At the PET-OMat-S (machine-learned potential) level, Zr2Cu3Si (R-3m) shows an elastic constant C44 of 59.60 GPa, a Hill-averaged Poisson ratio of 0.283, a speed of sound (longitudinal, polycrystalline) of 5.364 km s⁻¹, a shear sound speed (polycrystalline) of 2.949 km s⁻¹ and a θD^el of 395.5 K.

At the r²SCAN+SOC level, Ag3GeS4 (I-42m) shows an atomic volume of 22.4 A^3/atom.